Computed values

compound  symmetry  system  theory  result
K2RbSbCl6  No. 225  -  LAK  atomic volume 37 Å3/atom
YIn2N3  No. 15  under biaxial strain of -3% in the (001) plane  PBE0@PBE  calculated energy band gap 2.7 eV
AgCu7O4  No. 166  -  GGA-PBE  calculated direct band gap 0.472 eV
Hf2CN  No. 123  -  GGA-PBE  density of states N(E) averaged over approximately E_F ± 0.4 eV 0.223 states/eV per atom; Voigt–Reuss–Hill shear modulus 192.1 GPa; Young's modulus E in the Hill approximation 459.0 GPa; single-crystal elastic constant C11 497.5 GPa; single-crystal elastic constant C12 147.8 GPa; single-crystal elastic constant C13 104.9 GPa